First-principles data

Mg2CdZnO4 in Amm2 | PBE | lattice parameter along the a axis 3.359 angstrom | unit-cell parameter b 7.982 angstrom | unit-cell edge length c 8.338 angstrom | ρ_calc 4.315 g/cm^3 | average nearest-neighbor distance 2.006 angstrom
LaCoPdSi2 in I-4m2 | PET-OMat-S (machine-learned potential) | lowest optical phonon frequency at Γ (imaginary shown as negative) 125.5 cm^-1
ZrSnSe4, ultrathin sheet, +2.4% in-plane uniaxial strain perpendicular to the shortest lattice vector | PET-MAD-S 1.6 (machine-learned potential) | elastic strain energy 3.856 meV atom⁻¹ | uniaxial stress (tension positive) 1.208 N/m
Cd2SeTe in R3m, +1% biaxial strain in the (0001) plane | HSE06@PBE | calculated Eg 0.79 eV